Simulation summary

1. clean Cu(100), C atom (in C6H18N3Ti; bonded to 3 H and N; one of 6 alike) of the adsorbed product of the step Ti(NMe2)4 → Ti(NMe2)3* + NMe2*, at a coverage of 0.99/nm²: PBEsol ΔSCF on r2SCAN+rVV10 geometries (remark: its lab check passed, but had no case like this; the product may have lower forms; the hole is probably overscreened in this small cell; a charge-transfer final state, so the main line may lie higher) C 1s binding energy (referenced to the Fermi level, calibrated to one measured line) 286.13 eV
2. zinc monoxide (ZnO), vanadium on the zinc site, lowest formation energy configuration for each q: DFT-HSE06 (remark: not checked against measurements) (+3/+2) charge transition level above the VBM at -1.5% hydrostatic volume change 0.615 eV, (+3/+2) charge transition level above the VBM at +1.5% hydrostatic volume change 0.851 eV, ε(+3/+2) − E_VBM at -2% biaxial (001) strain 0.551 eV, ε(+3/+2) − E_VBM at +2% biaxial (001) strain 0.945 eV, (+3/+2) charge transition level above the VBM at -1% strain under uniaxial stress along [100], most favorable defect orientation 0.684 eV, (+3/+2) charge transition level above the VBM at +1% strain under uniaxial stress along [100], most favorable defect orientation 0.739 eV
3. HfO2(-111) (monoclinic, hydroxylated, 2.3 terminal OH nm⁻² + 2.3 bridging OH nm⁻²), C atom (bonded to 2 H and O, and to O of the surface) of intact adsorbed HCHO, at a coverage of 0.76/nm²: PBEsol ΔSCF on r2SCAN+rVV10 geometries (remark: not checked against measurements; a bond of the surface opens) C 1s binding energy shift relative to C bonded to 2 H and O in gas-phase HCHO -2.25 eV
4. surface-fluorinated α-Al2O3(0001), 10.2 F nm⁻², reaction Al* + 3 F* + 3 NH3(g) → Al vacancy + Al(NH2)3(g) + 3 HF(g) at a top Al atom (originally bonded to 3 F and 3 O), rebuilt surface, 1.37 nm² simulation cell: HSE06-D3(BJ)//r2SCAN+rVV10 (remark: r2SCAN+rVV10 missed its lab check on which materials etch; the surface has many rebuilt forms, and lower ones may exist) total reaction energy per atom removed 7.42 eV